According to PBEsol, AcLaTl2Te3Se [C2/m, no. 12] (Cm-ordered, unlike-pair fraction 42%) has an energy per atom referenced to the Pm atomic arrangement of -0.678 meV/atom.
According to PBEsol+SOC, CrRh2Pb [I4/mmm, no. 139] ((001) plane strained biaxially by +2%, remaining dimensions unchanged) has a computed band gap of 0.00 eV.
At the LAK level, Ti6PtAl2 [P-62m, no. 189] (remark: doubtful: it includes the strain energy of another functional's geometry) shows a ΔHf of -0.48 eV atom⁻¹.
According to r2SCAN+rVV10, C10H10O2S2 [C2/c, no. 15] ((010)-plane biaxial strain: +0.75%) has a computed band gap of 3.71 eV.
At the HSE06 level, Li2Al2SiS6 [Cc, no. 9] shows a mean distance d_avg of the 4 nearest atoms from the Al site of 2.281 Å.
According to PBEsol, Cd2Zn4S5Se [P3m1, no. 156] has a volume per atom of 21.5 Å^3/atom.
At the PBEsol level, Ga2Al4N3As3 [P3m1, no. 156] shows a bulk modulus of 98 GPa.
At the r2SCAN level, TiNbCd8 [P4/m] (on the lattice of TiNbAu8) shows a DOS within ~0.2 eV of EF of 0.573 states/eV per atom, a DOS spin polarization near EF of 23.68 % and a highest spin moment of any atom of 1.438 Bohr magnetons.